According to r2SCAN, Ca8Pd3Pt2 (space group Cmmm, No. 65) has a ħω_p of 2.48 eV, an RMS Fermi velocity of 4.21 ×10⁵ m/s, an electrical resistivity times electron MFP of 35.9 ×10⁻¹⁶ Ω m², a minimum plasma frequency of 2.27 eV, a largest intraband plasma frequency of 2.63 eV and a ρ × λ (best axis) of 32.8 ×10⁻¹⁶ Ω m².
According to r2SCAN, Sc2RuAg3 (space group P4/mmm) has a ħω_p of 5.00 eV, an RMS Fermi velocity of 7.07 ×10⁵ m/s, an electrical resistivity times electron MFP of 14.7 ×10⁻¹⁶ Ω m², a minimum plasma frequency of 4.08 eV, a largest intraband plasma frequency of 6.46 eV and a ρ × λ (best axis) of 9.23 ×10⁻¹⁶ Ω m².
At the r2SCAN level, RhPtGa4 (space group P4/mmm, No. 123) shows a ħω_p of 7.60 eV, an RMS Fermi velocity of 9.57 ×10⁵ m/s, an electrical resistivity times electron MFP of 8.50 ×10⁻¹⁶ Ω m², a minimum plasma frequency of 7.56 eV, a largest intraband plasma frequency of 7.62 eV and a ρ × λ (best axis) of 8.40 ×10⁻¹⁶ Ω m².
According to r2SCAN, Ca5Rh2Au (space group I4/mcm, No. 140) has a ħω_p of 2.32 eV, an RMS Fermi velocity of 3.20 ×10⁵ m/s, an electrical resistivity times electron MFP of 31.7 ×10⁻¹⁶ Ω m², a minimum plasma frequency of 2.21 eV, a largest intraband plasma frequency of 2.37 eV and a ρ × λ (best axis) of 31.4 ×10⁻¹⁶ Ω m².